Simulation summary

Crystal; Space group; Method; Volume [Å³ per atom]
trigonal HfY2N3; P-3m1; r2SCAN+SOC; 13